Calculated properties

- rhombohedral KNaNbSbO6 (R3, No. 146): HSE06 hybrid DFT calculated minimum direct band gap 4.33 eV, calculated Eg (with SOC) 4.28 eV
- monoclinic Al5H6C3(PO4)5 (P21, No. 4): HSE06 hybrid DFT calculated minimum direct band gap 6.51 eV, calculated density 2.10 g/cm^3, decomposition energy (negative if stable) 26 meV atom⁻¹